DFT results

ErNaCs2F6 double perovskite by r²SCAN -> shear modulus of elasticity 21 GPa, modulus of elasticity in tension 54 GPa
Hg2KF6 [R32] by PBEsol -> density ρ 5.60 g/cm^3, energy above the lowest-energy combination of other phases 33 meV atom⁻¹, DOS(E_F) 0.26 per eV per atom
WTc3 [P42/mmc] by r²SCAN -> K_0 315 GPa
Pd6Zn5 [I4/mmm], (001) surface by r²SCAN -> WF 4.79 eV
Ti8C3N2 [C2/m] by r²SCAN -> magnetic moment per atom 0.00 Bohr magnetons per atom
Sc3BN [R-3m] by PBEsol -> density ρ 3.62 g/cm^3, energy above the lowest-energy combination of other phases 24 meV atom⁻¹, DOS(E_F) 0.70 per eV per atom
GaNbSi [Fdd2], spin-orbit: if heavy by phonons alone in r2SCAN, at 300 K -> resistivity due to electron-phonon scattering at 300 K 20.57 μΩ·cm, electronic mean free path ℓ at T = 300 K from r²SCAN, with any spin–orbit coupling correction included 8.8 nm
Ca3LaTi4N8 [Cmm2] by r²SCAN -> formation energy per atom -1.65 eV/atom
FeKS2 [C2/c] by HSE06 -> calculated direct gap E_g^dir 2.24 eV
ordered Ba0.5Ca0.5Sn3 (110) surface [P4/mmm] by LDA -> specific surface energy 0.61 J/m2
AlTi4C3 [P63/mmc] by r²SCAN -> density ρ 4.38 g/cm^3, energy above the lowest-energy combination of other phases -2 meV atom⁻¹, crystal binding energy relative to isolated atoms 6.56 eV/atom, DOS(E_F) 0.23 per eV per atom
CdGeS [Pmn21], start: r²SCAN, carriers: electrons by G0W0 from r2SCAN, with spin-orbit coupling where it matters, averaged at 300 K, over all directions -> G0W0 avg. electron mass m* 0.11 mₑ
Nb3Se [P42/nbc], no spin by r²SCAN -> cell volume per atom 17.3 Å^3/atom
Ta2ZrHfO9 [Pm] by HSE06 -> magnetic moment per atom 0.00 Bohr magnetons per atom
In2PdGeS4 [P1] by r²SCAN -> formation energy per atom -0.57 eV/atom
CaGe3Se4 [R3m] by B3LYP -> magnetic moment per atom 0.00 Bohr magnetons per atom
BiNd2O2 (103) surface [I4/mmm] by PBEsol -> WF 3.42 eV
BiGa2Sb2 [Cmc21] by BEEF-vdW -> magnetic moment per atom 0.00 Bohr magnetons per atom
CuLiO2 [Fd-3m] by r2SCAN+U+rVV10 -> K_0 143 GPa
NbCsO2F2 [Pc] by an optimally tuned hybrid (PBE-based) -> optimally tuned short-range exact-exchange fraction 23.1 %, spread of the Wannier function used for tuning 1.16 Å²
InCd [P4/mmm] by r2SCAN+rVV10 -> shear modulus of elasticity 4 GPa, modulus of elasticity in tension 13 GPa
pilsenite (Bi4Te3) [R-3m] by rev-vdW-DF2 -> formation energy per atom -0.17 eV/atom
ZnMgTe3 [Pnma], temperature: 600, bands: hse06, carriers: electrons, doping: 19 by strained cells' stresses (r2SCAN+rVV10) -> longitudinal elastic constant c_l (input to AMSET) 72 GPa
AlIrY2H12 [R3m] by r2SCANh -> cell volume per atom 9.8 Å^3/atom
BiAl2P [I-42d] by r²SCAN -> magnetic moment per atom 0.00 Bohr magnetons per atom
Ti4Si2N7 [P-3m1], double counting: following, kelvin: 600, wavelength: 555 by r2SCAN+DMFT at 600 K with no U on the anions, paramagnetic, from the conductivity under 0.5 eV -> DMFT plasma frequency from the optical conductivity below 0.5 eV 3.83 eV
Mn3Bi2Sb [P63/mmc] by r²SCAN -> largest site-resolved magnetic moment 4.08 μ_B, saturation magnetic polarisation J_s 0.97 T, unsigned degree of spin polarisation at E_F 14 %, energetic preference for ferromagnetism over the lowest-lying alternative ordering 24 meV per magnetic atom
W2Nb [I4/mmm] by r²SCAN -> cell volume per atom 16.5 Å^3/atom
CoThSb [F-43m], temperature: 900, bands: hse06, carriers: holes, doping: 19 by r2SCAN's bands fitted to HSE06's (with spin-orbit coupling) -> HSE06 band gap of the underlying bands, including spin–orbit coupling 1.06 eV
SnMgAg2Se4 [I-4] by HSE06 -> calculated direct gap E_g^dir 1.30 eV
Ta2O3Br3 [Amm2] by HSE06 -> calculated direct gap E_g^dir 1.93 eV, density ρ 4.64 g/cm^3, energy above the lowest-energy combination of other phases 24 meV atom⁻¹
AlMgSm3S7 [P63] by HSE06 (remark: 4f levels left out) -> calculated electronic band gap 3.46 eV